Computed values

Calculations on missing O atom with 2 H atoms added, near the boundary of amorphous HfO2 on amorphous In2O3 (2.4 Å into the amorphous In2O3 from interface 1) with HISS (remark: one site in one model; shallow levels aren't counted; the passivant doesn't stay bonded at the defect; a nearby site is lower; a lower state of another sort isn't counted) yield a stable charge state at the VBM of amorphous In2O3 of 4 e and a q(E_F = E_CBM), a-In2O3 of 2 e.